Simulation summary

Task: estimate the HSE06 result for Zr on Si's site next to a vacancy of O in α-quartz SiO2 (space group P3221) (charge -1, spin 1/2, about C1 symmetry, nucleus: O with 2 Si at 1.60 to 1.62 Å, 3.63 Å from the atom with the most spin).
Answer: ¹⁷O A-tensor eigenvalue of smallest magnitude -5.61 MHz, ¹⁷O principal hyperfine coupling constant (middle by magnitude) -5.81 MHz, ¹⁷O principal hyperfine coupling constant (largest in magnitude) -7.95 MHz and core contribution to the ¹⁷O Fermi contact term 0.37 MHz

Task: estimate the HSE06 result for a carbon–nitrogen defect pair (C$_{Al}$–N$_{O}$) in α-Al$_{2}$O$_{3}$ (charge +1, spin 1/2, about C1 symmetry, nucleus: O with 1 C at 1.31 Å and 2 Al at 2.02 to 2.21 Å, 2.3 Å from the atom with the most spin) (remark: this charge is never the stable one).
Answer: ¹⁷O A-tensor eigenvalue of smallest magnitude 3.45 MHz, ¹⁷O principal hyperfine coupling constant (middle by magnitude) 3.89 MHz, ¹⁷O principal hyperfine coupling constant (largest in magnitude) -17.8 MHz and core contribution to the ¹⁷O Fermi contact term 5.60 MHz

Q: What does HSE06 give for Li on In's site in bixbyite In2O3 (space group Ia-3) (charge -1, spin 1/2, on the In site with 6 O at a mean 2.19 Å, about C1 symmetry, nucleus: O with 4 In at 2.16 to 2.28 Å, 2.64 Å from the atom with the most spin) (remark: this charge is never the stable one)?
A: The ¹⁷O A-tensor eigenvalue of smallest magnitude is 0.57 MHz, the ¹⁷O principal hyperfine coupling constant (middle by magnitude) is 0.97 MHz, the ¹⁷O principal hyperfine coupling constant (largest in magnitude) is -42.2 MHz and the core contribution to the ¹⁷O Fermi contact term is 12.2 MHz.

Task: estimate the HSE06 result for interstitial Ru in monoclinic HfO2 (space group P21/c) (charge +3, spin 1/2, about Ci symmetry, nucleus: O with 1 Ru at 2.01 Å and 3 Hf at 2.13 to 2.22 Å, 2.01 Å from the atom with the most spin, mean of 2 alike).
Answer: ¹⁷O A-tensor eigenvalue of smallest magnitude 2.74 MHz, ¹⁷O principal hyperfine coupling constant (middle by magnitude) 4.67 MHz, ¹⁷O principal hyperfine coupling constant (largest in magnitude) -16.6 MHz and core contribution to the ¹⁷O Fermi contact term 4.05 MHz